Simulation summary

With HSE06 ΔSCF on r2SCAN+rVV10 geometries, we obtain for a surface As atom (bonded to 3 Ga, and to Al of the adsorbate; 0.2 Å below the adsorbate-free surface's top heavy atom) beside intact adsorbed AlMe2(OiPr) on clean (110)-oriented GaAs surface (surface coverage 0.74 nm⁻²) (remark: its lab check passed, but had no case like this; its calibration, in a metal, may not carry over) an As 3d5/2 binding energy (referenced to the vacuum level of the adsorbate-free surface, calibrated to one measured line) of 45.87 eV.
Calculations on an ordered alloy with La on 1 of 16 W sites in W in Im-3m (neutral W15La cell of symmetry Pm-3m, in tension along [100], other stresses relaxed) with r²SCAN yield a lateral strain in the [010] direction at 1% elongation of -0.3 %, a lateral strain in the [010] direction at 2.5% elongation of -0.6 %, a lateral strain in the [010] direction at 5% elongation of -1.3 %, a lateral strain in the [010] direction at 7.5% elongation of -1.9 %, a lateral strain in the [010] direction at 10% elongation of -2.6 % and a lateral strain in the [010] direction at 12.5% elongation of -3.4 %.
With r2SCAN+rVV10, we obtain for one H2O molecule in La₂Si₂O₇ with an amorphous structure (at one cell's bottleneck, in a ring of 2 La, 3 Si and 5 O atoms, centred 1.29 Å from the nearest atom of the undisturbed glass, closest contact H to O 1.82 Å, at the transition state) (remark: a learned potential made the glass; bonds of the glass change; for the intact gas, which may also react with the glass; a lower path may be missing) a 7th largest harmonic wavenumber of the guest species with the host immobilized of 350 cm-1 and a 8th largest harmonic wavenumber of the guest species with the host immobilized of 290 cm-1.
Calculations on the band of the Si-O stretch of OH bonded to Hf and Si (one mode per cell) at the reacting site after the step Hf-O-H* + GaMe3 → Hf-O-GaMe2* + CH4 (earlier: HfCl4 binds at O-H and loses Cl as HCl, then H2O replaces the grafted group's Cl with OH, releasing HCl (three times)) on OH-terminated α-cristobalite SiO₂(101) with 4.9 single Si-OH groups per nm² (A_cell = 1.6 nm²) with GGA-PBEsol (remark: the product may have lower forms) yield an avg. bond length (stretching bonds) of 1.679 angstrom.
Calculations on initially bare tetragonal SrTiO3(001), SrO-ended, after replacing 14.9 O per nm² by S (1.21 nm² cell) with rev-vdW-DF2//r2SCAN+rVV10 (remark: a rebuilt layer, which a real surface needn't reach; the slab may be too thin) yield a shift of the vacuum level from the unmodified surface, relative to the potential deep in the slab of 2.46 eV.
Calculations on a B–B defect pair (B(N)–B(N)) in h-boron nitride in P6₃/mmc (at the measured lattice, charge -1, spin 1/2, about Cs symmetry, nucleus: N with 3 B at 1.44 to 1.45 Å, 3.61 Å from the atom with the most spin, mean of 2 alike) with r2SCAN on HSE06 geometries yield a quadrupolar coupling constant C_Q for nitrogen-14 of -0.08 MHz and a spin density integrated over the atom's Voronoi cell of 0.010 electrons.
With HSE06 on r2SCAN geometries, we obtain for an O atom (neighbours Zn at 1.95 Å (which has 2 O), Zn at 2.06 Å (4 O), In at 2.23 Å (6 O), In at 2.28 Å (6 O); 3.77 Å from the defect) at an O vacancy holding one H (charge 0; as H on metal; the missing O was bonded to 1 In and 2 Zn; nearest metals Zn at 1.9 Å, In at 2.2 Å, Zn at 2.2 Å, In at 2.8 Å and Zn at 3.1 Å) in non-crystalline In–Ga–Zn oxide with [In]:[Ga]:[Zn] = 2:1:3 (remark: not checked against measurements; a learned potential made the glass; it may ionize in a larger cell; this form is never the stable one in HSE06) a ¹⁷O isotropic hyperfine coupling constant of -68.9 MHz, a principal ¹⁷O hyperfine coupling constant of smallest magnitude of -59.3 MHz, a principal value of A(¹⁷O) with the second-largest magnitude of -59.7 MHz and a ¹⁷O hyperfine coupling A_zz (largest-magnitude principal value) of -87.7 MHz.
Calculations on the etch step (*Ge)SiCl3 + Cl(g) → *Ge• + SiCl4(g) (Cl• breaking the last Si-Ge back bond, from the Si side) on Ge(111) with one H on each top Ge atom (A = 1.25 nm² per surface cell) with r2SCAN+rVV10 (remark: its electronic state is in doubt; without the halogen atom's spin-orbit coupling) yield a zero-point energy correction to the reaction energy, from separated reactants to separated products of 0.01 eV.
Calculations on a P–Ga defect pair (P(N)–Gaᵢ) in gallium nitride (total spin moment of 0 μB in the +3 charge state and 1 μB in the +2 charge state, with a metastable structure in the +2 charge state) with DD-r2SCAN (remark: one charge is never the lowest (negative U)) yield an offset ΔQ of the potential energy curve minima for charge states +3 and +2 of 2.07 amu^½ Å and a maximum atomic displacement between charge states +3 and +2 of 0.18 angstrom.
Calculations on the (10-15)[1-210] symmetric tilt grain boundary in hcp Ru (pulled along its normal at 0 K with the lateral lattice held, 60-site bicrystal 2.7 Å across at its narrowest with boundaries 12 Å apart, 450 eV cutoff) with GGA-PBEsol (remark: not checked against measurements; usually a few % past an instability) yield a theoretical tensile strength (peak normal stress) of 31.3 GPa.
Calculations on an O atom (of a hydroxyl; neighbours In at 2.20 Å (which has 5 O), In at 2.22 Å (5 O), In at 2.40 Å (6 O); H at 1.003 Å; 1.0 Å from the defect) at interstitial H (charge +1; as a hydroxyl; nearest metals In at 2.6 Å, Ga at 2.7 Å, In at 2.7 Å, In at 2.8 Å and In at 2.8 Å) in amorphous In-Ga-Zn oxide (In:Ga:Zn = 3:1:1) with r2SCAN with a full core hole (remark: such values missed their lab check; a learned potential made the glass) yield an O K-edge absorption onset shift relative to the same atom without the defect of 1.40 eV and a centre-of-gravity shift of the O K-edge absorption spectrum with respect to the same atom in the defect-free cell of 0.82 eV.
Calculations on an O atom (bonded to 2 In and 2 Zn; 3.54 Å from the defect) at an O vacancy (charge 0; the missing O was bonded to 1 In and 2 Zn; nearest metals Zn at 1.4 Å, Zn at 1.7 Å, In at 1.9 Å, Zn at 3.4 Å and Zn at 3.5 Å) in non-crystalline In-Zn oxide of metal composition In:Zn = 1:1 with LAK on r2SCAN geometries (remark: such values missed their lab check; a learned potential made the glass) yield a C_Q(¹⁷O) of 2.56 MHz.
Calculations on the gas-phase dissociation Zr(GeH3)(NMe2)3⁻ → Zr(NMe2)3⁻ + GeH3 with ωB97M-V//ωB97X-D3(BJ) (remark: not checked against measurements) yield a D(0 K) of 3.05 eV.
With r2SCAN+rVV10 on rescaled PBEsol geometries, we obtain for the open step along [112̄] on the Ti-terminated (111) surface of titanium nitride in Fm3̄m (not reconstructed, height of one monolayer) (remark: not checked against measurements; run without spin, though a magnetic state lies lower; the unreconstructed terrace may be unstable against steps; a single point with large forces left, so relaxing it would change the energy; fitted to a few narrow terraces) a step interaction parameter A (E_int/L = A/w² for step length L and terrace width w) of 1036 meV Å.
Calculations on the band of the antisymmetric C-H stretch of CH3 bonded to N (the 2nd highest in wavenumber of 3 such; one mode per cell) at the reacting site after the step SiMe3(NMe2) → SiMe3* + NMe2* on bare β-Si3N4(0001) (1.5 nm² cell) with rev-vdW-DF2 (remark: such values missed their lab check in r2SCAN+rVV10; the product may have lower forms) yield a harmonic frequency of 3003 cm-1.
With HSE, we obtain for B on Si's site next to P on Si's site in HfSiO4 in I41/amd (charge +1, spin 1/2, about Cs symmetry, nucleus: P with 4 O at 1.54 Å, part of the defect, 5.03 Å from the atom with the most spin) (remark: the isotropic part lacks core polarization) an isotropic hfcc a(³¹P) of -0.05 MHz and an axial hyperfine parameter b of phosphorus-31 (with A∥ = a + 2b) of 0.25 MHz.
With HSE06 on r2SCAN geometries, we obtain for O-doped AlSb (F-43m, 5.4×10²⁰ cm⁻³, 3.12% of Sb sites substituted) (periodic neutral dopants, r2SCAN+rVV10 lattice of the undoped material, dopant site symmetry 3m, SOC not included) (remark: not checked against measurements) an energy shift upon doping of the lowest majority-spin level of the split conduction band minimum of 0.006 eV, a lowest majority-spin CBM sublevel spectral weight of 81 %, a majority-spin energy shift due to doping of the second-lowest-lying level of the split conduction band bottom of 0.282 eV and a spectral weight of the second-lowest CBM-derived level (majority spin) of 9 %.
Calculations on a short-circuited Ru(0001)/HfO₂(111)/Ru(0001) capacitor with a polar Pca2_1 film (6 cation planes thick, hcp Ru strained to fit the film, abrupt single-domain model, polarization counted from cubic fluorite, with 1/2 O added and 1/2 H added for each outermost cation at its top interface, polarized toward the top interface) with LDA on r2SCAN+rVV10 geometries (remark: not checked against measurements) yield an out-of-plane electric field in the film (negative when opposite to the polarization) of 1.2 MV/cm.
With r2SCAN+rVV10, we obtain for a coherent, periodic (110) multilayer of perovskite-phase SrTiO₃ and SrZrO₃ (1/3 cation-layer sequence, zero stress, sp. gr. P21) (remark: not checked against measurements) an O-projected weight of the valence band edge of 0.96, a CBM Ti fraction of 0.68, a CBM Zr fraction of 0.22 and a CBM O fraction of 0.05.
With HSE06 on r2SCAN+rVV10 geometries, we obtain for Sr/Ta co-substituted Pca2₁ HfO₂ (Sr on 6.25% of cation sites, Ta on 12.5% of cation sites) (unstressed, disorder represented by a single Hf₂₆Ta₄Sr₂O₆₄ quasirandom cell) (remark: not checked against measurements) a calculated bandgap (counting any defect levels) of 5.20 eV.
Calculations on a surface Ta atom (bonded to 3 N, and to 2 F of the adsorbate; 0.1 Å above the adsorbate-free surface's top heavy atom) beside reacted MoF6 (split into F4Mo (on Ta) and 2 × F (on Ta)) on bare θ-TaN(0001), ending in Ta (surface coverage 1.12 nm⁻²) with RPBE ΔSCF on r2SCAN+rVV10 geometries (remark: its lab check passed, but had no case like this; the surface is metastable, as it has a lower form; its calibration, in a metal, may not carry over; other products may be lower) yield a Ta 4f7/2 BE (vs. E_F, one-point calibration to experiment) of 23.21 eV.
Calculations on an O atom (bonded to 3 Ga; 2.43 Å from the defect) at interstitial H (charge -1; as H on metal; nearest metals Ga at 1.6 Å, Ga at 2.3 Å, Ga at 2.8 Å, Ga at 2.9 Å and Zn at 3.0 Å) in non-crystalline Ga-Zn oxide of metal composition Ga:Zn = 5:1 with LAK on r2SCAN geometries (remark: such values missed their lab check; a learned potential made the glass; usually not the lowest form at this charge) yield a C_Q(¹⁷O) of 5.11 MHz.
With PBEsol on HSE06 geometries, we obtain for substitutional Os on the Si site (Os(Si)) in 4H-silicon carbide in P6₃mc (4H polytype, charge +1, spin 1/2, on the quasi-cubic site of Si, about Cs symmetry, nucleus: Si with 4 C at 1.88 to 1.90 Å, 3.15 Å from the atom with the most spin) a spin density integrated over the atom's Voronoi cell of 0.000 electrons.
With r2SCAN+rVV10, we obtain for the reaction Sn(CH3)2* + F* + CH4(g) → Sn(CH3)3* + HF(g) at a top Sn atom (originally bonded to 5 O and 1 F) on fluorinated rutile SnO2(110), with 9.3 F per nm² (1.29 nm² cell) (remark: not checked against measurements; a state may be metastable; sensitive to the slab's thickness) a reaction energy of ligand uptake of 1.56 eV.